{"compound": "gaseous Ru(NH2)⁺", "system": "quintet, cation of: amidoruthenium", "method": "B2GP-PLYP-D3(BJ)//ωB97X-D3(BJ)", "remark": "the singlet is spin-contaminated, so the true gap may differ much", "E(singlet) − E(quintet) [eV]": 0.56}
{"compound": "excess Ir atom in non-crystalline Al2O3", "system": "mean over cells' lowest sites", "method": "r²SCAN+rVV10 on r²SCAN geometries", "remark": "not checked against measurements; a learned potential made the glass", "ε(+2/+3) − E_v [eV]": 0.95, "ε(+1/+2) − E_v [eV]": 1.49, "ε(0/+1) − E_v [eV]": 2.51, "ε(-1/0) − E_v [eV]": 2.53}